Calculated properties

## amorphous indium zinc oxide with an atomic In:Zn ratio of 5:1, H atom (neighbours In at 1.86 Å (which has 4 O), In at 2.04 Å (5 O); nearest O at 2.61 and 2.65 Å) at an O vacancy holding two H (charge +2; as one H on metal and a hydroxyl; the missing O was bonded to 3 In; nearest metals In at 2.0 Å, In at 2.1 Å, In at 2.3 Å, Zn at 3.4 Å and In at 3.6 Å)
DFT (r2SCAN) results
remark: such values missed their lab check, which had only other elements; a learned potential made the glass
²H quadrupolar coupling constant (C_Q): 0.061 MHz
asymmetry η_Q of the quadrupole coupling tensor: 0.11

## the second intermediate in the aqueous cleavage of the Ge-Si bond of GeH(OH)2-SiH3 (a cluster model of SiGe) by F⁻ with NH4⁺, 3 further explicit waters, etchant at 1 mol/L, its parts already together, associative path; at this point: with the bond broken and a new group on the center
B3LYP-D4/C-PCM results
Ge–Si distance to the leaving group: 4.250 angstrom
Ge-F bond length (entering group): 1.797 angstrom
bond angle between the newly attached and departing groups: 143 deg

## breaking of the Hf–O bond of cluster Hf(OH)3–OY(OH)2(H2O) (model of doped or mixed HfO2) by OH⁻ ions in water, with 3 extra water molecules treated explicitly, 1 mol L⁻¹ etchant, via hydrolysis
LC-ωPBE-D3(BJ)/SMD//B3LYP-D4 results
remark: this method missed its lab check; includes the metal's uptake of water; the metal may hold too few waters; forms with a further bridge, which can be much lower, were left out
ΔG_RC relative to isolated reactants (T = 25 °C): -128.9 kJ/mol
G(TS) − ΣG(isolated reactants) for Hf–O bond cleavage at 25 °C: -65.1 kJ/mol
G(product complex) − G(separated reactants) at 25 °C: -92.5 kJ/mol

## gaseous Sn(SH)3, name: tris(sulfanyl)tin
G0W0@ωB97X-D3(BJ)//ωB97X-D3(BJ) results
remark: not checked against measurements
ionization energy of occupied level 1, counted from the highest, degenerate levels grouped: 8.3 eV
ionization energy of occupied level 2, counted from the highest, degenerate levels grouped: 9.8 eV
ionization energy of occupied level 3, counted from the highest, degenerate levels grouped: 10.0 eV
ionization energy of occupied level 4, counted from the highest, degenerate levels grouped: 10.3 eV
ionization energy of occupied level 5, counted from the highest, degenerate levels grouped: 10.7 eV
ionization energy of occupied level 6, counted from the highest, degenerate levels grouped: 11.1 eV